First-principles data

Sn7HfB4N4 (space group Cm)
functional: AM05
remark: doubtful: it includes the strain energy of another functional's geometry
E_mix (ref. Hf2BN and Sn2BN, both Cmcm): 4.628 meV/atom

Hf3Sn5B4N4 (space group Cm)
functional: AM05
remark: doubtful: it includes the strain energy of another functional's geometry
E_mix (ref. Hf2BN and Sn2BN, both Cmcm): 66.73 meV/atom